First-principles data

Formula	Space group	Case	Method	Remark	Result
non-crystalline In-Ga oxide of metal composition In:Ga = 1:5	-	O atom (bonded to 1 In and 2 Ga at 1.84 to 2.09 Å), pristine, quenched model 6	r²SCAN	such values missed their lab check; a learned potential made the glass	quadrupole coupling C_Q of ¹⁷O 5.84 MHz; field-gradient asymmetry η 0.42
c-Si	-	Si interstitial complexed with a substitutional Bi dopant (Si(i)–Bi(Si)), total magnetization (μB): 1 for q = 0, 0 for q = -1	HSE	it has rearranged away from the named sites	mass-weighted displacement ΔQ between the charge states (0/-1) 0.87 amu^½ Å; largest displacement of an atom between the charge states (0/-1) 0.06 Å
aniline adsorbed on clean Ni(100)	-	associative (non-dissociative) adsorption at 1.04 nm⁻²	vdW-DF2	the same calculation in r2SCAN+rVV10 missed its lab check	adsorption energy (negative if bound) -0.96 eV
Zr(CH3O)(CH3)(ads) → Zr(CH3)(ads) + CH3O(ads) on ZrSi2(021) (Si termination, axis order c < a < b)	-	-	rev-vdW-DF2	this method missed its lab check; the barrier may be too low, as DFT didn't follow the whole path	activation barrier from the adsorbed reactant 0.98 eV
gaseous Cu(acac)(thf)	-	name: (acetylacetonato)(tetrahydrofuran)copper	B2GP-PLYP-D3(BJ)//ωB97X-D3(BJ)	not checked against measurements	adiabatic ionization energy 6.95 eV
anatase TiO2	I41/amd	Y replacing Ti complexed with Y replacing Ti (Y(Ti)–Y(Ti)), charge -1, spin 1/2, about C1 symmetry, nucleus: Y with 6 O at 2.10 to 2.28 Å, part of the defect, 4.64 Å from the atom with the most spin	HSE	-	net spin on the atom (in its Voronoi cell) 0.000 electrons
amorphous oxide with a metal composition of In:Ga:Zn = 4:1:1	-	O atom (bonded to 2 In, 1 Ga and 1 Zn; 2.52 Å from the defect) at an O vacancy with one H 3.6 Å away (charge -1; as H on metal; the missing O was bonded to 2 In, 1 Ga and 1 Zn; the metals nearest to the vacant site are Zn at 1.8 Å, In at 1.8 Å, Zn at 2.5 Å, In at 2.7 Å and In at 3.5 Å)	r²SCAN	not checked against measurements; a learned potential made the glass; it may ionize in a larger cell; metals trap two of the electrons, and in HSE06 such forms are almost never as stable as charge +1; without the cell's charged background, about 0.2 eV higher per unit of positive charge; with the core hole its sign may differ	initial-state O 1s binding-energy shift (relative to its element's mean in the defect-free film) 0.62 eV; initial-state O 1s binding-energy shift (relative to the same atom without the defect) 0.10 eV
a 3-atom Pt cluster on bare TiC(100)	-	lowest heaped or upright form	r2SCAN+rVV10	-	shortest Pt-Pt distance within the cluster 2.48 Å; shortest distance to a surface C atom 1.93 Å; net Bader charge on the cluster -0.95 e; net Hirshfeld spin moment on the cluster 0.0 μB; adhesion energy against the free cluster frozen in this shape (positive if bound) 7.82 eV
IrSi	Pnma	Ge diffusion by exchange with a vacancy, Si-substitutional, in a pair with V_Si, axes chosen so that c > a > b	optB86b-vdW on r2SCAN geometries	the same calculation in r2SCAN missed its lab check	activation energy of diffusion at a fixed vacancy concentration 1.20 eV
rutile SnO2	P42/mnm	Nb on Sn's site next to Zn on Sn's site, charge +1, spin 1, about C1 symmetry, nucleus: Sn with 6 O at 2.02 to 2.20 Å, 4.93 Å from the atom with the most spin	r2SCAN on HSE06 geometries	-	net spin on the atom (in its Voronoi cell) -0.007 electrons
α-quartz SiO2	P3221	F on O's site next to Hf on Si's site, in its lowest form at each charge	r²SCAN	not checked against measurements	lowest principal value of the elastic dipole (positive if it expands the crystal) (charge -1, Fermi level at the valence band top) 2.3 eV; middle principal value of the elastic dipole (positive if it expands the crystal) (charge -1, Fermi level at the valence band top) 5.2 eV; highest principal value of the elastic dipole (positive if it expands the crystal) (charge -1, Fermi level at the valence band top) 13.7 eV
ZrC	Fm-3m	dissolved Si, rich limits set by the pure elements or spontaneous vacancies, ignoring other compounds	PBEsol on r2SCAN geometries	the same calculation in r2SCAN missed its lab check	equilibrium activation energy of diffusion by C vacancies, from its most stable site (Zr-rich) 2.44 eV; equilibrium activation energy of diffusion by C vacancies, from its most stable site (C-rich) 3.41 eV
a-SiO2-coated a-InGaZnO4	-	O atom (bonded to 1 Si at 1.69 Å, 1 Ga at 1.87 Å and 1 In at 2.33 Å; 3.0 Å from the defect's centre; 0.1 Å into the amorphous InGaZnO4 from the interface) at an O vacancy with added S (charge 0; 1.5 Å into the amorphous InGaZnO4 from the interface) in a stack	HSE06 ΔSCF	atoms' shifts narrowly missed their lab check; one small model of the interface	core-level O 1s binding-energy shift (relative to the mean line inside the amorphous InGaZnO4 without the defect) 1.18 eV
H interstitial defect in a-In-Ga-Sn-Zn-O (In:Ga:Sn:Zn = 2:1:1:2 at.)	-	charge state -1, hydroxyl group, bonds O–Sn 2.08 Å, O–Zn 2.08 Å, O–In 2.43 Å, nearest H···O contact 1.58 Å	r²SCAN	a learned potential made the glass; this method's wavenumbers just missed their lab check	harmonic O-H stretch wavenumber 2689 cm-1; O-H bond length 1.017 Å; Bader charge of H 0.61 e
diffusion of N along the fcc Ag Σ5 (210)[001] symmetric tilt GB	-	-	RPBE	the same calculation in r2SCAN missed its lab check	segregation energy from its most stable site in bulk Ag (negative if bound) -0.29 eV
gaseous Pd(allyl)(OH)	-	name: (allyl)(hydroxo)palladium	G0W0@ωB97X-D3(BJ)//ωB97X-D3(BJ)	not checked against measurements	binding energy of occupied level 13 (counted from the highest, with levels of like energy grouped) 17.4 eV; binding energy of occupied level 14 (counted from the highest, with levels of like energy grouped) 19.7 eV; binding energy of occupied level 15 (counted from the highest, with levels of like energy grouped) 22.7 eV; binding energy of occupied level 16 (counted from the highest, with levels of like energy grouped) 26.3 eV; binding energy of occupied level 17 (counted from the highest, with levels of like energy grouped) 28.1 eV
gaseous Rh(NH3)⁻	-	triplet, in loosely held pieces, anion of: amminerhodium	ωB97X-D3(BJ)	-	Rh-N distance 3.418 Å
B_i in amorphous Ta2N	-	largest-void insertion with ionic relaxation, mean of the per-site values	RPBE on r2SCAN geometries	not checked against measurements; a learned potential made the glass; an estimate, as the glass settled further at some sites	solution energy (against bulk B) -0.34 eV
pristine GaAs(110)	-	F atom (bonded to As of the surface) of reacted F2 (split into F (on As) and F (on Ga)), areal coverage of 0.74 per square nanometer	PBEsol ΔSCF on r2SCAN+rVV10 geometries	its lab check passed, but had no case like this; other products may be lower	core-level F 1s binding energy (from the vacuum level of the adsorbate-free surface, calibrated to one measured line) 689.31 eV
non-crystalline Ga-Zn oxide of metal composition Ga:Zn = 5:1	-	O atom (bonded to 3 Ga; 2.61 Å from the defect) at interstitial H (charge -1; as H on metal; nearest metals Ga at 1.5 Å, Zn at 2.1 Å, Ga at 2.5 Å, Ga at 2.8 Å and Ga at 2.9 Å)	r²SCAN	such values missed their lab check; a learned potential made the glass; usually not the lowest form at this charge	quadrupole coupling C_Q of ¹⁷O 5.15 MHz; field-gradient asymmetry η 0.19
hydroxylated (001) surface of monoclinic HfO2 with 7.6 bridging OH groups per nm²	-	C atom (bonded to O and 2 C; one of 2 alike) of intact adsorbed acetylacetone (enol), areal coverage of 0.95 per square nanometer	r2SCAN ΔSCF on r2SCAN+rVV10 geometries	not checked against measurements; at best metastable, as a reacted form is lower; less sure, as electrons probably drifted into a level that the hole pulls down	core-level C 1s binding-energy shift (relative to C bonded to O and 2 C in gaseous Hacac, C-O 1.25 Å, C-C 1.43 to 1.50 Å) -0.37 eV; final-state (screening) part of the C 1s shift (relative to C bonded to O and 2 C in gaseous Hacac, C-O 1.25 Å, C-C 1.43 to 1.50 Å) -1.26 eV
wurtzite GaN	-	Sn replacing Ga complexed with Ca replacing Ga (Sn(Ga)–Ca(Ga)), charge +1, spin 1/2, about C1 symmetry, nucleus: N with 3 Ga at 1.95 to 1.99 Å and 1 Ca at 2.24 Å, with the most spin	HSE	-	isotropic ¹⁴N hyperfine coupling a 28.8 MHz; axial ¹⁴N hyperfine coupling b (A∥ = a + 2b) 36.0 MHz; quadrupole coupling eQVzz/h of ¹⁴N 3.91 MHz; field-gradient asymmetry η 0.02; net spin on the atom (in its Voronoi cell) 0.762 electrons; net s spin on the atom (in its PAW sphere) 0.020 electrons
hydroxylated bixbyite Y2O3(111), with 3.1 bridging OH per nm²	-	etch step *Y + *OH + HF(g) + HF(g) → *Y-F + HF(g) + H2O(g) (HF turning OH into H2O, with a second HF as the proton's relay), 1.94 nm² slab cell	r2SCAN+rVV10	the saddle covers only a later part of the step; the saddle may be that of another motion	Y-F distance at the transition state (a bond that the reaction forms) 2.30 Å; F-H distance at the transition state (a bond that the reaction forms) 1.02 Å; O-H distance at the transition state (a bond that the reaction forms) 0.96 Å; F-H distance at the transition state (a bond that the reaction breaks, shorter of two) 1.30 Å; F-H distance at the transition state (a bond that the reaction breaks, longer of two) 3.54 Å; O-Y distance at the transition state (a bond that the reaction breaks, shortest of 3) 2.42 Å
amorphous InGaZnO4	-	one Ar atom, at one cell's lowest site, centred 2.09 Å from the nearest atom of the undisturbed glass, closest contact Ar to Zn 2.49 Å	PBE0-D3(BJ) on r2SCAN+rVV10 geometries	not checked against measurements; a learned potential made the glass; bonds of the glass change	solution energy (from the free gas, negative if bound) 1.39 eV
amorphous oxide with a metal composition of In:Ga:Zn = 2:1:3	-	Zn atom (bonded to 5 O; 3.72 Å from the defect) at interstitial H (charge -1; as H on metal; nearest metals Zn at 1.9 Å, In at 1.9 Å, Zn at 2.1 Å, Zn at 2.2 Å and In at 3.4 Å)	r²SCAN	such values missed their lab check; a learned potential made the glass; usually not the lowest form at this charge; includes a lasting rearrangement of the glass	quadrupole coupling C_Q of ⁶⁷Zn 17.5 MHz; field-gradient asymmetry η 0.28
bare (111)-oriented aluminum surface	-	ordered monolayer of the carboxylic acid C8H8O2 (R-COOH → RCOO* + ½ H2, R = benzyl), 2-molecule cell, 4.15 molecules/nm²	optB88-vdW on rev-vdW-DF2 geometries	not checked against measurements; noisy by about 0.05 eV	work function of the uncoated surface 4.22 eV
non-crystalline Ga-Zn oxide of metal composition Ga:Zn = 1:1	-	Ga atom (neighbours O at 1.81, 1.82 and 1.93 Å; H at 1.65 Å; nearest metal Zn at 3.00 Å; 1.65 Å from the defect) at an O vacancy holding two H (charge +2; as one H on metal and a hydroxyl; the missing O was bonded to 1 Ga and 2 Zn; nearest metals Ga at 1.7 Å, Zn at 2.1 Å, Zn at 2.1 Å, Zn at 2.9 Å and Zn at 3.8 Å)	HSE06 ΔSCF on r2SCAN geometries	not checked against measurements; a learned potential made the glass; without the cell's charged background, about 0.2 eV higher per unit of positive charge	core-level Ga 2p binding-energy shift (relative to its element's mean in the defect-free film) 0.63 eV
cubic Sc2O3	-	Ar interstitial (Ar(i)), in the energetically most favorable arrangement on its migration route	GGA-PBEsol	not checked against measurements	relaxation volume (charge 0) 19.2 Å³
reaction Al(hfac)Cl2* → Al(hfac)Cl* + Cl* on Al/Cu-terminated θ-CuAl2(101)	-	hfac: hexafluoroacetylacetonate	optB88-vdW//rev-vdW-DF2	the same calculation in rev-vdW-DF2 missed its lab check; the surface itself rearranges; an earlier saddle may be higher	activation barrier from the adsorbed reactant 0.32 eV
bare (0001)-oriented cobalt surface	-	C atom (bonded to 2 H, C and S) of intact adsorbed BuSH, areal coverage of 1.19 per square nanometer	RPBE ΔSCF on r2SCAN+rVV10 geometries	not checked against measurements; at best metastable, as a reacted form is lower	core-level C 1s binding-energy shift (relative to C bonded to 2 H, C and S in gaseous BuSH, after adding the adsorbate-free surface's work function) -1.41 eV
O-covered Mo(110) (0.50 ML, threefold sites, 2×1)	-	surface Mo atom (bonded to O and 10 Mo, and to Cl of the adsorbate; 1.0 Å below the adsorbate-free surface's top heavy atom; one of 2 alike) beside intact adsorbed HfCp2Cl2, areal coverage of 0.89 per square nanometer	r2SCAN ΔSCF on r2SCAN+rVV10 geometries	its lab check passed, but had no case like this	core-level Mo 3d5/2 binding energy (from the Fermi level, calibrated to one measured line) 228.09 eV; core-level Mo 3d5/2 binding-energy shift (relative to the substrate's own line) 0.19 eV; initial-state part of the Mo 3d5/2 shift (relative to the substrate's own line) 0.36 eV; final-state (screening) part of the Mo 3d5/2 shift (relative to the substrate's own line) -0.17 eV
non-crystalline In-Zn oxide of metal composition In:Zn = 1:5	-	O atom (bonded to 1 In and 2 Zn; 2.81 Å from the defect) at an O vacancy (charge 0; the missing O was bonded to 1 In and 3 Zn; nearest metals Zn at 1.7 Å, Zn at 1.7 Å, Zn at 1.7 Å, In at 2.5 Å and In at 3.4 Å)	r²SCAN	not checked against measurements; a learned potential made the glass; with the core hole its sign may differ	initial-state O 1s binding-energy shift (relative to its element's mean in the defect-free film) -0.27 eV; initial-state O 1s binding-energy shift (relative to the same atom without the defect) -0.03 eV